orthorhombic Dy4HgS2(023) slab (space group Cmcm, orthorhombic) / r²SCAN / electron work function: 3.2 eV
orthorhombic SrNiF4 (space group Cmc21, orthorhombic) / r²SCAN+U / incompressibility: 77 GPa
cavoite (CaV3O7) / r²SCAN / heat of formation: -2.8 eV atom⁻¹
gamma-cobalt metavanadate(110) slab (space group P-1, triclinic) / r²SCAN / γ_surf: 0.6 J m⁻²